tin antimonide (I4mm, No. 107) was studied in LDA (VWN), where its DOS within ~0.2 eV of E_F equals 0.353 states/eV per atom and its avg. Fermi velocity v_F equals 12.31 10⁵ m/s.

TiNi2Sn (Fm-3m) (at 6 GPa) was studied in DFT-PBEsol, where its DOS within ~0.2 eV of E_F equals 0.628 states/eV per atom, its avg. Fermi velocity v_F equals 3.171 10⁵ m/s, its polycrystalline shear modulus in the Voigt-Reuss-Hill approximation equals 48.46 GPa, its VRH-averaged elastic modulus E equals 134.6 GPa, its elastic stiffness constant C11 equals 225.5 GPa and its elastic stiffness constant C12 equals 189.4 GPa.